CaBa2TeO6(110) surface (Fm-3m, no. 225), 5.9 Å thick by HISS+SOC => calculated band gap 4.21 eV
SnCd3Se4(100) surface (I-42m, no. 121), 12.5 Å thick by HSE06 hybrid DFT => calculated Eg (direct) 1.165 eV
CrNa2O4(100) surface (I-42m, no. 121), 8.3 Å thick by DFT (PBEsol) => E_vac − E_VBM 6.87 eV
InZn2La(001) surface (Pmma, no. 51), 7.7 Å thick by DFT (PBEsol) => E_surf 0.73 J/m^2
SnCdK2 (Cmcm, no. 63) by HSE06 hybrid DFT => calculated widest gap in the density of states around EF 0.286 eV, calculated occupied-unoccupied gap 0.286 eV
AlZn4Au3Sr2 (C222, no. 21), substitutional gallium impurity at the gold site (GaAu) (5-fold site), 1 of 9 replaced by DFT (PBEsol) => density of electronic states g(E) within roughly 0.4 eV on either side of the Fermi level 0.445 states/eV per atom
MnSc2Mg(110) surface (P4/mmm, no. 123), 4.5 Å thick by LDA+SOC => density of electronic states g(E) within roughly 0.2 eV on either side of the Fermi level 1.270 states/eV per atom, largest on-site spin moment 2.042 Bohr magnetons, largest absolute orbital contribution to an atom's magnetic moment 0.011 Bohr magnetons
SnCs2BrI3(100) surface (Immm, no. 71), 5.8 Å thick by r2SCAN meta-GGA => E_vac − E_CBM 2.80 eV
ZrTeS4, sheet by r2SCAN meta-GGA => lattice constant a 3.743 Å, unit-cell parameter b 6.589 Å, thickness d from the bottommost to the topmost atom 2.943 Å
BaMo2F8 (Immm), (010) surface, 4.2 Å film by r²SCAN+D3(BJ) (remark: not the ground state) => magnetization M 0.55 μ_B/atom
GaHg2LiTe4 (I-42m, no. 121) by DFT (PBEsol) => K0 35 GPa
Ir2SrSi2 (I4/mmm, no. 139), neutral interstitial iridium (Ir_i), 25 atoms per supercell by DFT (PBEsol) => density of electronic states g(E) within roughly 0.4 eV on either side of the Fermi level 0.277 states/eV per atom
V2Cl3Br3 (P-62m), Ti substituting for V, 25% Ti by HSE06+D3(BJ) => net spin magnetic moment per cell 7 Bohr magnetons, largest on-site spin moment 2.040 Bohr magnetons
CaBe2Ge2-type Pd2SrSb2(100) surface, 11.6 Å thick by DFT (PBEsol) => E_surf 0.79 J/m^2
TaMnPt2 (I4/mmm), (100) surface, 5.8 Å film by DFT-LDA => WF 4.99 eV
SnGaMg4 (P4/mmm, no. 123) by r2SCAN meta-GGA => E_f -0.17 eV/atom
Ga3Pt4HfCa2 (P-4m2, no. 115), neutral interstitial hafnium (Hf_i), 30 atoms per supercell by mBEEF => density of electronic states g(E) within roughly 0.4 eV on either side of the Fermi level 0.488 states/eV per atom
ordered In0.4Ga0.6P(100) surface (I-4m2, no. 119), 7.9 Å thick by r2SCAN meta-GGA => E_vac − E_CBM 4.00 eV
In3NiRh2Y3(10-10) surface (P-62m, no. 189), 12.8 Å thick by HISS => calculated band gap 0.00 eV
Sc5CO5(100) surface (C2/m, no. 12), 4.7 Å thick by r2SCAN meta-GGA => average nearest-neighbor distance 2.141 Å, film thickness t from the outermost nuclear positions 3.223 Å, minimum interatomic distance 2.098 Å
Ba2ZnSeO6 (Fm-3m) by DFT (PBEsol) => cell volume per atom 12.6 Å3/atom
Zn7Cu2La3(100) surface (C2/m, no. 12), 8.8 Å thick by r2SCAN meta-GGA => average nearest-neighbor distance 2.663 Å, film thickness t from the outermost nuclear positions 7.583 Å, minimum interatomic distance 2.418 Å
Mn2CoPtNi8 (P2/m) by HSE06 hybrid DFT => E_f -0.24 eV/atom
Ga2YLa (P4/mmm, no. 123) by DFT (PBEsol) => frequency of the lowest Γ-point optical mode (negative values denote imaginary frequencies) 83.32 cm⁻¹